Computed values

## Cs$_4$FeO$_4$ (space group P2$_1$/c, No. 14)
r2SCAN+U results
cell volume per atom: 24.0 Å³ per atom

## C12H32Au2Cl8N2O6 (space group P-1)
r2SCAN+rVV10 results
cell volume per atom: 10.7 Å³ per atom

## TiPdCd (space group P4/nmm, No. 129)
DFT-r2SCAN results
cell volume per atom: 17.2 Å³ per atom

## MgNiMnF$_6$ (space group P$\bar{3}$1c, No. 163)
r2SCAN+U results
cell volume per atom: 11.6 Å³ per atom